compound  system  functional  remark  mean length of the S atom's bonds to the host (in the third atomic layer (under a dimer row)) [Å]  mean length of the S atom's bonds to the host (in the sixth atomic layer) [Å]
biaxially strained (−3.0%) clean Si(001)-(2×1)  neutral S atom on Si's site, 2.22 nm² surface cell  r2SCAN+rVV10  its electronic state is in doubt  2.35  2.40